DFT results

Formula; Space group; System; Functional; Remark; Result
C20H20S2; P-1; -; r2SCAN+D3(BJ); doubtful; hole conductivity effective mass (directional harmonic mean) 3.865 m₀
Ti3AlTe6; R-3; -; PET-OMat-S (machine-learned potential); without LO-TO splitting; highest-frequency Γ mode without LO–TO splitting 259 1/cm
BiS (bismuth monosulfide); P-3m1; -; r2SCAN+D3(BJ); -; formation energy -0.38 eV/atom
Co4Ta2Si3Ge; Amm2; lattice fixed to that of Co4V2Si3Ge; HSE06 hybrid DFT; -; DOS within ~0.2 eV of E_F 0.330 states/eV per atom